First-principles data

Crystal & Symmetry & Case & Functional & Result \\
\hline
GeSi$_3$ & #156 & at 1 GPa & GW (G0W0@LDA) & theoretical smallest direct gap 1.179 eV \\
hafnium tin oxide (Hf$_2$SnO$_6$) & #164 & - & DFT-PBE & mean electron effective mass 0.60 electron masses \\